First-principles data

## interstitial H near the interface of HfO2 on Si(001), 0.7 Å into the amorphous HfO2 from interface 1, the upper (001) face of Si against HfO2, bonded to 1 O at charge +1, bonded to 1 Hf + 1 Si at charge -1
HISS results
remark: one site in one model; its rebonding leaves an atom further out short of a bond; its depth differs with its charge; the same calculation in HSE06 missed its lab check
effective correlation energy U (charge 0): -2.65 eV